Crystal & Symmetry & Method & Mean density of states in a window of roughly ±0.4 eV centred on E$_F$ [states/eV per atom] \\
\hline
Mg$_5$Y & P2/m, #10 & r²SCAN & 0.565 \\